[r2SCAN+U] trirutile-type Li2MoF6 (P42/mnm): Curie–Weiss temperature = 0.68 K
[r²SCAN] Sc₂TiAl₉ (No. 123): Ti quadrupolar coupling magnitude = 5.46 MHz, highest pure quadrupole resonance frequency of titanium = 1.17 MHz
[r2SCAN+rVV10] Tl₃Ba₂USe₆ (No. 12): occupation n_5f per U atom = 2.8, occupied U 5f band center relative to the valence band maximum = -0.55 eV, occupation n_4p per Se atom = 4.7, occupied Se 4p band center relative to the valence band maximum = -1.53 eV
[r2SCAN+rVV10] C₂₂H₃₂CdN₁₂O₁₀ (No. 2): energy separation between the two highest valence bands = 0.00 eV
[r2SCAN+rVV10] Ta2WTe4Se2 (P3m1): D(EF) = 0.28 per eV per atom
[r²SCAN] MnRu₄Ga₃ (No. 139): logarithmic volume derivative of the magnetic moment = 1.72, bulk modulus (K) = 223 GPa
[r²SCAN] CuAuSb (No. 216): mean Bader basin volume V_Bader of Cu = 12.2 Å³, mean Bader basin volume V_Bader of Au = 23.0 Å³, mean Bader basin volume V_Bader of Sb = 23.1 Å³
[r²SCAN] Mg₃Pd₁₂Sn (No. 123), 119Sn Mössbauer spectrum: isomer shift (IS) at the Sn site relative to CaSnO₃ or SnO₂ = 1.68 mm/s, ΔEQ(Sn) = 0.08 mm/s, zz component of the Sn electric-field-gradient tensor in its principal axis system = -0.91 ×10²¹ V/m², electric field gradient asymmetry η at the tin nucleus = 0.00